DFT results

In2S (No. 166), V_S^{0}, 24 atoms per supercell | vdW-DF3-opt1 | DOS within ~0.4 eV of EF: 0.365 states/eV per atom
LuF3 (No. 221), V_F^{0}, 32 atoms per supercell | DFT-HSE06 | theoretical largest Eg near the Fermi energy: 6.320 eV | theoretical energy gap between occupied and unoccupied states: 1.375 eV | M_tot per cell: 1 μ_B
TiAl3-type VPt3, Pd_Pt (site 1 of 2), on 1 of 24 sublattice sites | DFT-PBEsol | DOS within ~0.4 eV of EF: 0.929 states/eV per atom | DOS spin polarization near EF: 16.88 % | M_tot per cell: 3.512 μ_B | maximum site-projected spin moment: 0.570 μ_B
α-Ta2C | DFT (LDA) | DOS within ~0.4 eV of EF: 0.309 states/eV per atom